First-principles data

Within GFN1-xTB (tight binding), Al6P2NAs3 in P31m is found to have a Hill shear modulus of 31.41 GPa, an E_VRH of 82.08 GPa, a second-order elastic constant C11 of 117.6 GPa, a second-order elastic constant C12 of 56.94 GPa, a second-order elastic constant C13 of 37.23 GPa and a second-order elastic constant C33 of 138.6 GPa.

Within MACE-MPA-0 (machine-learned potential), Ba2TiRuO6 in C2/m is found to have a Hill shear modulus of 63.22 GPa, an E_VRH of 164.6 GPa, a polycrystalline Poisson's ratio ν (Hill average) of 0.302, an aggregate compressional wave velocity VP of 5.960 km/s, a shear sound speed (polycrystalline) of 3.175 km/s and a Debye temperature ΘD from the average sound velocity of 440.7 K.

LiSr2InSb2 in Pmn2_1 was studied in PET-MAD-S 1.6 (machine-learned potential), where its Hill shear modulus equals 15.94 GPa and its E_VRH equals 40.81 GPa.

Within PET-OMAD-S (machine-learned potential), HfZr2N3 in Cmcm is found to have a Hill shear modulus of 142.6 GPa, an E_VRH of 359.9 GPa, a polycrystalline Poisson's ratio ν (Hill average) of 0.263, an aggregate compressional wave velocity VP of 6.796 km/s, a shear sound speed (polycrystalline) of 3.857 km/s and a Debye temperature ΘD from the average sound velocity of 563.4 K.